Calculated properties

monoclinic tellurium disulfide (TeS2) (C2) | HSE06+D3 | calculated Eg (direct) 2.773 eV
monoclinic BaCF (C2/m) | M06-SX | calculated Eg (direct) 4.910 eV
tetragonal lead(II) titanate, uniaxial [110] strain of -0.75% | HSE06 hybrid DFT | calculated Eg (direct) 3.978 eV
rhombohedral AlGa2B2P5 (R3m) | DFT-LDA | calculated Eg (direct) 0.828 eV
trigonal Ta2SrBa3O9 (P-3m1), -1.2% equibiaxial strain in (10-10) | DFT (PBEsol) | calculated Eg (direct) 3.534 eV
trigonal LiCsGeF6 (P312) | B3LYP+SOC | calculated Eg (direct) 8.670 eV
BaAl2S4 (Cccm) | r2SCAN+D4 | calculated Eg (direct) 4.146 eV [expt.: BaAl2S4 (cubic, Pa-3): band gap 4.1 eV]
rhombohedral dibismuth triselenide, uniaxial [0001] strain of -4.5% | HSEsol | calculated Eg (direct) 0.467 eV [expt.: unstrained Bi2Se3 (rhombohedral, R-3m): band gap 0.3 eV (single crystal)]